Crystal & Method & Remark & Result & lab value \\
\hline
Ni(001) on Ti-ended PbTiO3(100) (tetragonal perovskite structure) & r2SCAN+rVV10 with HSE06 band edges & - & electron barrier 0.877 eV & - \\
Ir(001) on BaO(001) (rock salt structure) & r2SCAN+rVV10 with HSE06 band edges & - & electron barrier 1.90 eV & - \\
InAs(001) with a Na overlayer & r2SCAN with HSE06 band edges & this method failed a lab check: a barrier's change between two contacts on one III–V crystal; this method failed a lab check: a barrier's change between two nitrides or other such compounds on Si or Ge & electron barrier -0.882 eV; hole barrier 1.13 eV & - \\
Pt(111) on a K$_2$Te(111) substrate & r2SCAN+rVV10 with HSE06 band edges & this method failed a lab check: a barrier's change between two metals on one substrate & electron barrier 0.644 eV; hole barrier 2.14 eV & - \\
Ir(001) deposited on HfO$_2$(210) (polar orthorhombic hafnia type) & r2SCAN+rVV10 with HSE06 band edges & - & electron barrier 3.26 eV & - \\
WN(0001) on a rhombohedral Al$_2$O$_3$(0001) substrate & r2SCAN+rVV10 with HSE06 band edges & this method failed a lab check: a barrier's change between two metals on one substrate & electron barrier 2.80 eV; hole barrier 5.40 eV & - \\
Fm-3m Ni(111) on R-3c Ga2O3(0001) & r2SCAN+rVV10 with HSE06 band edges & this method failed a lab check: a barrier's change between two metals on one substrate & electron barrier 1.62 eV; hole barrier 3.01 eV & Ni on Ga2O3 (β): Schottky barrier for electrons 1.07 eV (film, 298 K, Ni/Au contact on Si-doped epitaxial layer) \\
P63/mmc Ti(10-10) on F-43m GaN(100) & r2SCAN+rVV10 with HSE06 band edges & this method failed a lab check: a barrier's change between two metals on one substrate & electron barrier 0.570 eV; hole barrier 2.43 eV & Ti on GaN: Schottky barrier for electrons 0.59 eV (n-type, capacitance-voltage), Schottky barrier for holes 2.3 eV (p-type, chemically cleaned, air-exposed, SXPS) \\
BeTe(110) with a Pt overlayer & r2SCAN with HSE06 band edges & this method failed a lab check: a barrier's change between two contacts on one III–V crystal; this method failed a lab check: a barrier's change between two nitrides or other such compounds on Si or Ge & electron barrier 2.09 eV; hole barrier 0.321 eV & - \\
Fe(110) on a cubic BN(110) substrate & r2SCAN+rVV10 with HSE06 band edges & this method failed a lab check: a barrier's change between two metals on one substrate & electron barrier 2.94 eV; hole barrier 2.85 eV & - \\
MoSi$_2$(110)/1L GaSe & r2SCAN+rVV10 with HSE06 band edges & this method failed a lab check: a barrier's change between two contacts, against spectra & electron barrier 0.595 eV; hole barrier 2.39 eV & - \\
Cu(111) on a Ge(111) substrate, lattice match 2 & r2SCAN+rVV10 with HSE06 band edges & this method failed a lab check: a barrier's change between two metals on one substrate & electron barrier 0.740 eV; hole barrier -0.0694 eV & Cu on Ge: Schottky barrier for electrons 0.48 eV (300 K, n-type) \\
hexagonal Co(0001) on a cubic CuI(110) substrate & r2SCAN+rVV10 with HSE06 band edges & this method failed a lab check: a barrier's change between two metals on one substrate & electron barrier 1.36 eV; hole barrier 1.19 eV & - \\
P63/mmc Ti(0001) on R-3m B6P(0001) & r2SCAN+rVV10 with HSE06 band edges & this method failed a lab check: a barrier's change between two metals on one substrate & electron barrier 1.02 eV; hole barrier 2.18 eV & - \\
Al(100) on a Ba$_5$Sb$_4$(100) substrate & r2SCAN+rVV10 with HSE06 band edges & this method failed a lab check: a barrier's change between two metals on one substrate & electron barrier 0.210 eV; hole barrier 0.504 eV & - \\
Bi$_3$Se$_4$(0001) on a SnS$_2$(0001) substrate & r2SCAN+rVV10 with HSE06 band edges & this method failed a lab check: a barrier's change between two metals on one substrate & electron barrier 0.239 eV; hole barrier 2.04 eV & - \\
Sc(0001) on YF3(001) (β-YF3 structure) & r2SCAN+rVV10 with HSE06 band edges & - & electron barrier 2.68 eV & - \\
Ti$_5$Se$_4$(100) on an AlN(11-20) substrate & r2SCAN+rVV10 with HSE06 band edges & this method failed a lab check: a barrier's change between two metals on one substrate & electron barrier 2.65 eV; hole barrier 3.00 eV & - \\
In(001) on a RbI(100) substrate & r2SCAN+rVV10 with HSE06 band edges & this method failed a lab check: a barrier's change between two metals on one substrate & electron barrier 2.05 eV; hole barrier 2.55 eV & - \\
W(110) deposited on rock salt-structured MgO(001) & r2SCAN+rVV10 with HSE06 band edges & - & electron barrier 3.25 eV & - \\
CdSe(10-10) with a NiAl overlayer & r2SCAN with HSE06 band edges & this method failed a lab check: a barrier's change between two contacts on one III–V crystal; this method failed a lab check: a barrier's change between two nitrides or other such compounds on Si or Ge & electron barrier -0.121 eV; hole barrier 1.54 eV & - \\
InP(110) with a ZrC overlayer & r2SCAN with HSE06 band edges & this method failed a lab check: a barrier's change between two contacts on one III–V crystal; this method failed a lab check: a barrier's change between two nitrides or other such compounds on Si or Ge & electron barrier 0.170 eV; hole barrier 1.17 eV & - \\
CoGa(110) on a MgI$_2$(0001) substrate & r2SCAN+rVV10 with HSE06 band edges & this method failed a lab check: a barrier's change between two metals on one substrate & electron barrier 1.88 eV; hole barrier 2.26 eV & - \\
Ti$_2$AlN(0001) on an AlGa$_3$N$_4$(010) [wurtzite (11-20)] substrate & r2SCAN+rVV10 with HSE06 band edges & this method failed a lab check: a barrier's change between two metals on one substrate & electron barrier 1.00 eV; hole barrier 2.73 eV & - \\
Fm-3m Pd(100) on Fm-3m LiF(100) & r2SCAN+rVV10 with HSE06 band edges & this method failed a lab check: a barrier's change between two metals on one substrate & electron barrier 6.27 eV; hole barrier 5.58 eV & - \\
NbS$_2$/1L ZrS$_3$ & r2SCAN+rVV10 with HSE06 band edges & this method failed a lab check: a barrier's change between two contacts, against spectra & electron barrier 1.44 eV; hole barrier 0.587 eV & - \\
Ta(110) deposited on rock salt-structured CaO(001) & r2SCAN+rVV10 with HSE06 band edges & - & electron barrier 1.19 eV & - \\
Co$_2$FeAl(111) on a hexagonal BN(0001) substrate & r2SCAN+rVV10 with HSE06 band edges & this method failed a lab check: a barrier's change between two metals on one substrate & electron barrier 1.91 eV; hole barrier 3.61 eV & - \\
Pt(100) on a triclinic HfZrO$_4$(101) [baddeleyite (-101)] substrate & r2SCAN+rVV10 with HSE06 band edges & this method failed a lab check: a barrier's change between two metals on one substrate & electron barrier 2.71 eV; hole barrier 2.66 eV & - \\
Ni(111) deposited on monoclinic tungsten trioxide-structured WO$_3$(−101) & r2SCAN+rVV10 with HSE06 band edges & - & electron barrier 0.0141 eV & - \\
Ho(0001) on a hexagonal GaN(0001)A substrate, lattice match 2 & r2SCAN+rVV10 with HSE06 band edges & this method failed a lab check: a barrier's change between two metals on one substrate; 4f levels left out & electron barrier 1.26 eV; hole barrier 1.94 eV & - \\
a-Si$_{0.8}$Sc$_{0.2}$O$_{1.38}$N$_{0.35}$/4H-SiC gate stack & r2SCAN with hybrid band edges & a learned potential made the glass; this method failed a lab check: barrier for electrons & electron barrier 2.18 eV & - \\